First-principles data

Calculations on CaLa3Mg5 (P-6m2) with r2SCAN meta-GGA (remark: the magnetic order is undecided) yield a magnetic moment per atom of 0.1 μB per atom. Calculations on monoclinic W2Gd2O9 (P2_1/c) with r2SCAN meta-GGA (remark: the magnetic order is undecided) yield a magnetic moment per atom of 0.0 μB per atom. With r2SCAN meta-GGA, we obtain for Co2VO6 (P-31m) a magnetic moment per atom of 0.1 μB per atom. With r2SCAN+rVV10, we obtain for Tm2GeTe4 (P2) (remark: 4f moments left out) a magnetic moment per atom of 0.0 μB per atom. Calculations on CuAlCrO4 (Imma) with r2SCAN+U yield a magnetic moment per atom of 0.3 μB per atom. With r2SCAN+rVV10, we obtain for cubic MgTe (Pm-3n) a magnetic moment per atom of 0.0 μB per atom. With r2SCAN meta-GGA, we obtain for tetragonal HgFr2O2 (I4/mmm) a magnetic moment per atom of 0.0 μB per atom. Calculations on trigonal Na2TeI6 (P312) with r2SCAN+rVV10 yield a magnetic moment per atom of 0.0 μB per atom. Calculations on rhombohedral Ru3CuO12 (R3c) with r2SCAN+U (remark: the magnetic order is undecided) yield a magnetic moment per atom of 0.1 μB per atom. With r2SCAN meta-GGA, we obtain for tetragonal ZnCoVTi2Si (P4/nmm) (remark: the magnetic order is undecided) a magnetic moment per atom of 0.3 μB per atom. With r2SCAN+U, we obtain for tetragonal MoGa2O6 (P4_2/mnm) a magnetic moment per atom of 0.0 μB per atom. Calculations on hexagonal Ti2Ge (P6_3/mmc) with r2SCAN meta-GGA yield a magnetic moment per atom of 0.0 μB per atom. Calculations on triclinic GaMg2LaO5 (P-1) with r2SCAN meta-GGA yield a magnetic moment per atom of 0.0 μB per atom. Calculations on triclinic Re2MoLa4LiO12 (P-1) with HSE06 hybrid DFT yield a magnetic moment per atom of 0.1 μB per atom. With r2SCAN meta-GGA, we obtain for trigonal CrFeMnLaN4 (P3_1) a magnetic moment per atom of 0.2 μB per atom. Calculations on CaMnBeP2 (P-3m1) with r2SCAN meta-GGA yield a magnetic moment per atom of 0.0 μB per atom. Calculations on tetragonal SnMnAg2Te4 (I-42m) with r2SCAN+rVV10 yield a magnetic moment per atom of 0.0 μB per atom. With r2SCAN+rVV10, we obtain for orthorhombic RhSiSb (Cmce) a magnetic moment per atom of 0.0 μB per atom. Calculations on MgZnScAlS5 (Pm) with optB86b-vdW yield a magnetic moment per atom of 0.0 μB per atom. With r2SCAN meta-GGA, we obtain for Ti4C (R3m) a magnetic moment per atom of 0.0 μB per atom. With r2SCAN+rVV10, we obtain for orthorhombic Ca2Si (Pnma) a magnetic moment per atom of 0.0 μB per atom. With r2SCAN meta-GGA, we obtain for cubic Ni6Y3N (Pm-3m) a magnetic moment per atom of 0.2 μB per atom. Calculations on orthorhombic SnBaLi2 (Pmmn) with r2SCAN meta-GGA yield a magnetic moment per atom of 0.0 μB per atom. Calculations on tetragonal CoMn2Si (P4/nmm) with r2SCAN meta-GGA yield a magnetic moment per atom of 0.3 μB per atom.